compound  symmetry  functional  net spin moment [Bohr magnetons per atom]
Bi5Fe2O12  #12  r2SCAN meta-GGA  0.00